- hydroxylated α-cristobalite SiO2(101) (single silanols, 4.9 OH/nm²), reaction O-H* + BH3 → O-BH2* + H2 (first ligand exchange), 1.63 nm² cell: r2SCAN+rVV10 H–H separation in the transition state (bond formed in the reaction) 1.27 Å, TS bond length of the new B-O bond 1.51 Å, saddle-point distance R(O···H) of the bond broken in the reaction 1.07 Å, saddle-point distance R(B···H) of the bond broken in the reaction 1.29 Å, lower limit on νi of the TS imaginary mode 398 cm-1